With r2SCAN, we obtain for CoAs2O6 [P-31m] a bulk modulus K of 172 GPa. Calculations on MgHgSi2P4 [I-4] with r2SCAN yield a bulk modulus K of 82 GPa.